compound; theory; average electron effective mass [m_0]
elpasolite cesium sodium bismuth chloride; r²SCAN+rVV10; 0.66